With r²SCAN+rVV10, we obtain for rhombohedral Pb3SnSe3Te [R3m, no. 160] (-2% biaxial strain parallel to (0001)) a strain energy per atom of 5.564 meV per atom and a ⟨σ_∥⟩ (tension positive) of -1.517 GPa. Calculations on monoclinic ScSBr [C2/m, no. 12] with r²SCAN+D3(BJ) (remark: without LO-TO splitting) yield a maximum zone-center phonon frequency (no LO-TO splitting) of 341 cm⁻¹.